First-principles data

DD-RSH-CAM, as a correction to r²SCAN run on Rb₂LiYF₆ (rubidium lithium yttrium fluoride) (No. 225), (111) facet (remark: about 1.4 eV more on a face of like energy) finished: E_vac − E_VBM (DD-RSH-CAM) = 11.57 eV, DD-RSH-CAM electron affinity = -1.83 eV
DD-RSH-CAM, as a correction to r²SCAN+rVV10 run on KHoO₂ (potassium holmium oxide) (No. 166), (101̄4) facet (remark: 4f levels left out) finished: E_vac − E_VBM (DD-RSH-CAM) = 6.00 eV, DD-RSH-CAM electron affinity = -1.34 eV
DD-RSH-CAM, as a correction to r²SCAN+rVV10 run on PbMgI₄ (lead magnesium iodide) (No. 10), (100) facet finished: E_vac − E_VBM (DD-RSH-CAM) = 6.55 eV, DD-RSH-CAM electron affinity = 2.79 eV
DD-RSH-CAM, as a correction to r²SCAN+rVV10 run on tetragonal Bi₄Ti₃O₁₂(101) slab (remark: a learned potential puts a cut that couldn't be used 0.13 J/m² lower; the crystal distorts in a learned potential) finished: E_vac − E_VBM (DD-RSH-CAM) = 6.41 eV, DD-RSH-CAM electron affinity = 2.97 eV
DD-RSH-CAM, as a correction to r²SCAN+rVV10 run on Tl2Mg(CO3)2 (R-3m), (0001) surface (remark: the crystal distorts in a learned potential) finished: E_vac − E_VBM (DD-RSH-CAM) = 6.46 eV, DD-RSH-CAM electron affinity = 0.70 eV
DD-RSH-CAM, as a correction to r²SCAN run on SrGeO₃(100) slab (No. 14) finished: E_vac − E_VBM (DD-RSH-CAM) = 9.41 eV, DD-RSH-CAM electron affinity = 2.19 eV
DD-RSH-CAM, as a correction to r²SCAN+rVV10 run on Li₂CaGeO₄(001) slab (No. 121) finished: E_vac − E_VBM (DD-RSH-CAM) = 7.39 eV, DD-RSH-CAM electron affinity = -0.81 eV
DD-RSH-CAM, as a correction to r²SCAN+rVV10 run on Rb₂MgO₂ (rubidium magnesium oxide) (No. 72), (010) facet (remark: about 0.9 eV less on a face of like energy) finished: E_vac − E_VBM (DD-RSH-CAM) = 4.24 eV, DD-RSH-CAM electron affinity = -1.85 eV
DD-RSH-CAM, as a correction to r²SCAN+rVV10 run on double perovskite Sr₂AlTaO₆(100) slab (remark: from the mean of two faces 2.1 eV apart; about 0.8 eV more on a face of like energy) finished: E_vac − E_VBM (DD-RSH-CAM) = 6.67 eV, DD-RSH-CAM electron affinity = 0.08 eV
DD-RSH-CAM, as a correction to r²SCAN+rVV10 run on CsK2Sc(PO4)2 (P-3m1), (0001) surface finished: E_vac − E_VBM (DD-RSH-CAM) = 7.84 eV, DD-RSH-CAM electron affinity = -1.13 eV
DD-RSH-CAM, as a correction to r²SCAN+rVV10 run on CuHg₂GaS₄ (copper mercury gallium sulfide) (No. 82), (102) facet finished: E_vac − E_VBM (DD-RSH-CAM) = 6.24 eV, DD-RSH-CAM electron affinity = 4.92 eV
DD-RSH-CAM, as a correction to r²SCAN+rVV10 run on orthorhombic perovskite SrZrO₃(010) slab (No. 62) (remark: from the mean of two faces 1.6 eV apart; about 1.6 eV more on a face of like energy) finished: E_vac − E_VBM (DD-RSH-CAM) = 6.55 eV, DD-RSH-CAM electron affinity = -0.06 eV
DD-RSH-CAM, as a correction to r²SCAN run on B3 BeS(110) slab finished: E_vac − E_VBM (DD-RSH-CAM) = 7.43 eV, DD-RSH-CAM electron affinity = 2.73 eV
DD-RSH-CAM, as a correction to r²SCAN+rVV10 run on Al₂TeSe₂(110) slab (No. 109) finished: E_vac − E_VBM (DD-RSH-CAM) = 6.29 eV, DD-RSH-CAM electron affinity = 2.51 eV